Computed values

Task: estimate the r²SCAN result for the fcc Ir(111) / 7 atomic planes of N-terminated WC-type TaN(0001) / fcc Ir(111) junction (listed from the bottom up, matched at 16:13:16 surface cells, strained by up to 1.8%, each crystal's close-packed rows turned from the last one's by 14° then 14°, the two leads twinned) (remark: an idealized interface).
Answer: spacing between the terminal TaN plane and the first plane of the upper Ir 1.84 angstrom, d_min(N-Ir) between the TaN and the top Ir 1.97 angstrom and d_min(Ta-Ir) between the TaN and the top Ir 2.99 angstrom

Q: What does ωB97M-V//r2SCAN+rVV10 give for HF adsorbed on aminated monoclinic HfO2(001), with 3.8 bridging NH2 and 3.8 bridging OH per nm² (coverage 0.95 per nm², intact) (remark: not checked against measurements; the surface is metastable, as it has a lower form; at best metastable, as a reacted form is lower in r2SCAN+rVV10)?
A: The adsorption energy, negative when adsorption is favourable is -0.38 eV.

Task: estimate the detailed balance with unit sticking on rev-vdW-DF2 result for Cl adatom on Ni/Si-terminated NiSi(111) (remark: this method missed its lab check on binding energies).
Answer: log10 k_des (s⁻¹) at 200 °C -26.2, log10 k_des (s⁻¹) at 300 °C -19.2 and log10 k_des (s⁻¹) at 400 °C -14.3

Task: estimate the HSE06 result for H on N's site in wurtzite GaN (space group P63mc).
Answer: shortest H–Ga bond length, q = +2 2.05 angstrom, displacement of H from the lattice site in charge state +2 0.08 angstrom, shortest H–Ga bond length, q = 0 1.64 angstrom and displacement of H from the lattice site in charge state 0 1.19 angstrom

Q: What does r2SCAN ΔSCF give for interstitial C (C_{i}) in quartz (SiO2) (space group P3_221) (charge 0, atom: Si with 3 O at 1.61 Å and 1 C at 1.87 Å, 1.9 Å from the defect) (remark: such values missed their lab check; the frozen core may make Si's shifts 10 to 20% too large)?
A: The ΔBE(Si 2p) vs. defect-free bulk is -0.79 eV, the initial-state component of the silicon 2p XPS chemical shift, referenced to the defect-free host is -0.46 eV and the final-state term of the Si 2p CLS (referenced to the defect-free bulk) is -0.33 eV.

Q: What does r²SCAN give for off-center C on W's site in W (space group Im-3m) (remark: not checked against measurements)?
A: The relative formation energy of C (most stable site = 0) is 1.50 eV.

Task: estimate the HSE06 result for Sr-doped tetragonal (P42/nmc) ZrO2 with Sr on 6.25% of cation sites and compensating vacancies on 3.12% of O sites (stress-free, one quasi-random Zr30Sr2O62 cell) (remark: not checked against measurements).
Answer: short lattice constant of the pseudocubic cell 5.106 angstrom, median of the three pseudocubic lattice parameters 5.121 angstrom and largest pseudocubic lattice parameter 5.177 angstrom

Q: What does ωB97M-V//ωB97X-D3(BJ) give for the gas-phase dissociative ionization e⁻ + Ir(Me-amd)(CO) → Ir(Me-amd) + CO⁺ + 2 e⁻ (Me-amd: N,N'-dimethylacetamidinato) (remark: not checked against measurements)?
A: The 0 K thermochemical threshold energy is 17.22 eV.

Q: What does rev-vdW-DF2//r2SCAN+rVV10 give for Zr(NMe2)4 adsorbed on 4H-SiC(0001), with one OH on each top Si atom (coverage 1.02 per nm², reacted: ZrC8H26N4 (with H2 from the surface, on O)) (remark: not checked against measurements; an idealized termination; other products may be lower)?
A: The E_ads for reactive adsorption from the gas phase (negative if exothermic) is -2.38 eV.

Task: estimate the transition-state theory on r2SCAN+rVV10 result for the reaction N-H* + MoOCl4 → N-MoCl4(OH)* on AlN(0001), with NH2 on three in four of the top Al atoms and NH3 on the rest (1.00 nm² cell, gas at 10 Pa) (remark: this method missed its lab check on sticking probabilities; an electron probably moves on adsorption; other bonds change too; the adsorbed molecule is an ion; the polar slab has an unscreened field; the product can fall back, so it assumes a further step that takes 1 s; with estimated vibrations).
Answer: log10 of the site-normalized net reaction rate in s⁻¹ at 150 °C, with competing channels neglected -5.2, log10 of the site-normalized net reaction rate in s⁻¹ at 250 °C, with competing channels neglected -6.8, log10 of the site-normalized net reaction rate in s⁻¹ at 350 °C, with competing channels neglected -8.0 and log10 of the site-normalized net reaction rate in s⁻¹ at 450 °C, with competing channels neglected -8.8

Q: What does LC-ωPBE-D3(BJ)/SMD//B3LYP-D4 with no outer waters give for the aqueous conversion of [MoO2(C4H4O5)(H2O)2] (distorted octahedral, singlet, ligand bound by 1 alcohol O and 1 carboxyl O, protonated at carboxyl O) to [MoO2(C4H5O5)(OH)(H2O)] (octahedral, singlet, ligand bound by 1 alcohol OH and 1 carboxyl O, protonated at carboxyl O and coordinated alcohol O) (balanced by liquid water; ligand, in any protonation state: L-malate) (remark: not checked against measurements)?
A: The standard-state Gibbs free energy change (25 °C) is -6.0 kJ/mol.

Q: What does scalar-relativistic r2SCAN give for the Na + Xe system (two neutral atoms in free space) (lowest electronic state found, the interaction energy over the bare nuclei's repulsion) (remark: not checked against measurements; the basis may hold a barely bound electron too tightly)?
A: The screening function of the repulsive pair potential at 0.35 Å is 0.123.

Task: estimate the HSE06 on r2SCAN geometries result for an O atom (bonded to 3 Ga; 3.17 Å from the defect) at an O vacancy holding one H (charge -1; as H on metal; the missing O was bonded to 1 In and 3 Ga; nearest metals In at 2.0 Å, Ga at 2.1 Å, Ga at 2.2 Å, Ga at 2.4 Å and Ga at 3.2 Å) in amorphous In-Ga oxide (In:Ga = 1:2) (remark: such values missed their lab check; a learned potential made the glass; metals trap two of the electrons, and in HSE06 such forms are almost never as stable as charge +1).
Answer: ¹⁷O QCC (C_Q) 4.43 MHz

Task: estimate the LAK ΔSCF on r2SCAN geometries result for an O atom (neighbours Ga at 1.82 Å (which has 4 O), In at 2.14 Å (6 O), In at 2.22 Å (5 O), In at 2.62 Å (5 O); 2.41 Å from the defect) at an O vacancy holding one H (charge +1; as H on metal; the missing O was bonded to 2 In and 1 Ga; nearest metals Ga at 1.8 Å, In at 2.0 Å, In at 2.4 Å, Zn at 3.2 Å and Zn at 3.3 Å) in a-InGaZnO4 model prepared by cooling at 3 K/ps (remark: not checked against measurements; a learned potential made the glass; without the cell's charged background, about 0.2 eV higher per unit of positive charge).
Answer: core-electron binding energy shift ΔCEBE of O 1s from the O mean in the defect-free film 0.38 eV

Q: What does optB88-vdW//rev-vdW-DF2 give for the formation of NH2* and OH* from NH3* and O* on the Si-terminated (021) surface of C49-TiSi2 (lattice constants a < c < b) (remark: the same calculation in rev-vdW-DF2 missed its lab check)?
A: The barrier height from the separately adsorbed reactants is 0.36 eV.

Q: What does harmonic transition-state theory on RPBE//rev-vdW-DF2 give for the reaction CH3CCH* → CH3CC* + H* on Ru(10-11)?
A: The decadic logarithm of the forward rate coefficient in s⁻¹ at 200 °C is 9.3, the decadic logarithm of the forward rate coefficient in s⁻¹ at 300 °C is 10.0, the decadic logarithm of the forward rate coefficient in s⁻¹ at 400 °C is 10.5, the log₁₀(k_−1/s⁻¹), reverse step, per site with θ = 1 for each reacting adsorbate, T = 300 °C is 5.7 and the log10 of the reactive sticking coefficient at 300 °C is 0.0.